Simulation summary

[DD-r2SCAN] aluminum nitride, substitutional Ti on the Al site (TiAl), overall spin moment 0 μB when the defect charge is +1, 1 μB when it is 0: (+/0) donor level above the valence band = 3.92 eV, (+/0) donor level below the conduction band = 2.72 eV
[HISS] gallium nitride, interstitial F atom adjacent to substitutional Li on the Ga site (F_i–Li_Ga), overall spin moment 1 μB when the defect charge is 0, 0 μB when it is -1 (remark: the same atoms are lower as another defect; this method missed its lab check): (0/−) acceptor level above the valence band = 1.47 eV, (0/−) acceptor level below the conduction band = 2.59 eV
[G0W0@r2SCAN + r2SCAN+rVV10 relaxation energies] Al4Sb3As (P-43m), I on As's site, an ordered alloy (remark: spin-orbit coupling matters here, and is left out; a charge may not be stable; not converged with the cell's size; not checked against measurements): (2+/+) double donor level above the valence band = 1.28 eV, (+/0) donor level above the valence band = 1.37 eV
[DD-RSH-CAM] ordered Ga0.875Al0.125As (#216), substitutional Pb on the Ga site (PbGa), ordered compound, not a random alloy, Wyckoff site 4a, 4 × As at d_avg = 2.46 Å (remark: spin-orbit coupling matters here, and is left out; a charge may not be stable; this method missed its lab check): (+/0) donor level above the valence band = 1.48 eV, (+/0) donor level below the conduction band = 0.23 eV, (0/−) acceptor level above the valence band = 1.70 eV, (0/−) acceptor level below the conduction band = 0.01 eV
[HSE06] 4H-silicon carbide, substitutional Ti on the Si site adjacent to substitutional S on the C site (TiSi–SC), global-minimum configuration found for each charge state (remark: not checked against measurements): (2+/+) double donor level above the valence band = 1.91 eV, pressure coefficient of the energy separation from the VBM up to the (+2/+1) level = 9 meV/GPa, rate of change with pressure of E_C − E_T for the (+2/+1) level = -6 meV/GPa
[DD-RSH-CAM] tantalum(V) nitride (#63), substitutional Pd on the Ta site (PdTa), Wyckoff position 4c, coordinated by 6 N at an average distance of 2.08 Å (remark: a lower state may be missing; less sure for a partly filled d or f shell): (2−/3−) triple acceptor level above the valence band = 1.52 eV, (2−/3−) triple acceptor level below the conduction band = 0.79 eV
[HSE06] ordered Ga0.75Al0.25P (#215), substitutional Sr on the Al site (SrAl), ordered phase of the alloy (remark: a charge may not be stable; not checked against measurements): (+/0) donor level above the valence band = 0.05 eV, (+/0) donor level below the conduction band = 2.24 eV
[DD-r2SCAN] β-silicon nitride (#176), substitutional C on the Si site adjacent to substitutional Al on the Si site (CSi–AlSi), overall spin moment 1 μB when the defect charge is 0, 0 μB when it is -1, metastable arrangement when it is -1: (0/−) acceptor level above the valence band = 2.31 eV, (0/−) acceptor level below the conduction band = 4.64 eV
[r2SCAN] zinc oxide, substitutional Li on the Zn site adjacent to substitutional Ag on the Zn site (LiZn–AgZn), global-minimum configuration found for each charge state (remark: the pair may not be bound; not checked against measurements): (−/2−) double acceptor level above the valence band = 1.07 eV, pressure coefficient of the energy separation from the VBM up to the (-1/-2) level = 5 meV/GPa, rate of change with pressure of E_C − E_T for the (-1/-2) level = 5 meV/GPa
[HSE06] ordered Hf0.5Zr0.5O2 (#7), zirconium–oxygen divacancy (VZr–VO), O site, 1 Hf + 2 Zr neighbours at a mean 2.11 Å, net moment 0 μB at charge 0 and 1 μB at charge -1 (remark: one charge is never the lowest (negative U)): (0/−) acceptor level above the valence band = 1.68 eV, (0/−) acceptor level below the conduction band = 3.94 eV
[HSE06] beta-gallium(III) oxide (#12), substitutional K on the Ga site (KGa), gallium site having 6 oxygen neighbours, mean distance 2.00 Å, excess of spin-up over spin-down worth 0 μB at charge 0 and 1 μB at charge -1 (remark: one charge is never the lowest (negative U)): (0/−) acceptor level above the valence band = 1.68 eV, (0/−) acceptor level below the conduction band = 2.53 eV
[r2SCAN with HSE06 band edges] GaAl7N8 (Cm), C on Al's site, an ordered alloy, on the 4b site with 4 N neighbours at a mean 1.89 Å (remark: a charge may not be stable; the host's gap may be too narrow; this method missed its lab check): (−/2−) double acceptor level above the valence band = 5.03 eV, (−/2−) double acceptor level below the conduction band = 0.20 eV